- gaseous MoCp(OH), name: (cyclopentadienyl)(hydroxo)molybdenum: ωB97X-D3(BJ) Hirshfeld charge on the Mo atom 0.42 e, Hirshfeld charge on the cyclopentadienyl ligand -0.19 e, Hirshfeld charge on the hydroxo ligand -0.23 e, Hirshfeld spin population on the Mo atom 1.77, Hirshfeld spin population on the cyclopentadienyl ligand 0.19, Hirshfeld spin population on the hydroxo ligand 0.04
- B2H6 adsorbed on bare NiAl(110), coverage 1.08 per nm², reacted: split into B2H5 (on Al and Ni) and H (on Ni), 2 B-H bonds opened: rev-vdW-DF2 (remark: the same calculation in r2SCAN+rVV10 missed its lab check; other products may be lower) reactive adsorption energy from the gas (negative if exothermic) -1.30 eV